zinc-blende GeSi (F-43m, No. 216), Co interstitial defect, ordered alloy, q = +1, S = 1, approximately Td symmetry by DD-PBE0 on HSE06 geometries => spin population summed over all Co atoms 1.65 electrons, spin population summed over all Ge atoms 0.05 electrons, spin population summed over all Si atoms 0.30 electrons
HZO (Pc, No. 7), Co substitutional on Hf, polar orthorhombic phase, Hf and Zr on alternating (001) planes, +1 charge state, spin S = 1, ≈C1 symmetry by hybrid DFT (HSE06) (remark: a lower, rearranged state exists; the ground state is unsure) => spin population summed over all Co atoms 1.15 electrons, spin population summed over all Hf atoms 0.00 electrons, spin population summed over all O atoms 0.86 electrons, spin population summed over all Zr atoms 0.00 electrons
rutile (titanium dioxide), Co substitutional on Ti, charge -2, spin 3/2, about D2h symmetry by DD-PBE0 on HSE06 geometries => spin population summed over all Co atoms 2.66 electrons, spin population summed over all O atoms 0.24 electrons, spin population summed over all Ti atoms 0.10 electrons